Simulation summary

## Ga2AlAsP2 in C2221
GFN1-xTB (tight binding) results
bulk modulus: 62 GPa

## ScClI$_{2}$ in No. 12
PET-OMat-S+D3(BJ) (machine-learned potential) results
remark: without LO-TO splitting
highest zone-center phonon: 301 cm⁻¹

## 9R-BaGeO3 in R-3m
SCAN+rVV10 results
formation energy: -2.5 eV per atom

## Ge$_{2}$SiC in No. 6, neutral C-site vacancy (site 1 of 3), 24-atom cell
optB88-vdW results
density of states within about 0.4 eV of the Fermi level: 0.158 states/eV per atom

## 3R-LaCuO$_{2}$, W-on-Cu substitution, 1 in 8
DFT (PBEsol) results
substitution energy: 3.2 eV

## Ni$_{4}$Cu$_{3}$Al$_{7}$ in No. 38
r2SCAN-L results
density of states within about 0.4 eV of the Fermi level: 0.274 states/eV per atom

## Cs4Ca2Cl4I3Br in Amm2
DFT (PBEsol) results
volume: 39 Å³ per atom

## Pd$_{2}$NiTe$_{2}$ in No. 72, (010) surface, 22.5 Å film
r2SCAN meta-GGA results
work function: 4.6 eV

## SrFeO$_{6}$I in No. 149, S-on-I substitution, 1 in 6
HISS results
remark: not the ground state; doubtful: the run may have ended in a false, metastable or unconverged electronic or spin state
calculated widest gap near the Fermi level: 2.870 eV
calculated gap between filled and empty levels: 0.000 eV

## Hf$_{6}$ZrTi$_{2}$ in No. 191, (10-10) surface, 8.4 Å film
HSE06 hybrid DFT results
remark: doubtful: it includes the strain energy of another functional's geometry
surface energy: 2.1 J/m²

## WMoCu2Al8 in P312
HSE12s+SOC results
density of states within about 0.4 eV of the Fermi level: 0.423 states/eV per atom

## LaFeCoB$_{2}$ in No. 119
SevenNet-l3i5 (machine-learned potential) results
volume: 14 Å³ per atom